Compound, Space group, Theory, Calculated lowest direct bandgap [eV]
rhombohedral Br12 Cs3 In2 Li2 Rb1, "R3m, rhombohedral", GGA-PBEsol, 2.171
alpha-mercury(I) molybdate, -, GLLB-SC, 2.764